First-principles data

dried amorphous SiO2, with strained, exposed Si and 1.4 free OH per nm², F atom (in C5HF6O2; bonded to C; one of 6 alike) of reacted hexafluoroacetylacetone (enol) (split into C5HF6O2 (on Si) and H (on O)), coverage 0.69 per nm² by r2SCAN ΔSCF on r2SCAN+rVV10 geometries (remark: not checked against measurements; one small patch, and a learned potential made the glass; the surface is metastable, as it has a lower form; other products may be lower) -> core-level shift (CLS) of F 1s with respect to F bound to C and 1.34 Å from its heavy neighbour in the free hexafluoroacetylacetone molecule -0.84 eV, initial-state part of the F 1s shift (relative to F bonded to C in gaseous Hhfac, 1.34 Å from its heavy neighbour) -0.21 eV, final-state (screening) part of the F 1s shift (relative to F bonded to C in gaseous Hhfac, 1.34 Å from its heavy neighbour) -0.63 eV
pristine (0001) facet of α-phase Al2O3, F atom (bonded to C, and to Al of the surface; one of 2 alike) of intact adsorbed hexafluoroacetylacetone (enol), θ = 0.73 nm⁻² by PBEsol ΔSCF on r2SCAN+rVV10 geometries (remark: not checked against measurements; at best metastable, as a reacted form is lower; a bond of the surface opens) -> core-level shift (CLS) of F 1s with respect to F bound to C and 1.35 Å from its heavy neighbour in the free hexafluoroacetylacetone molecule -0.69 eV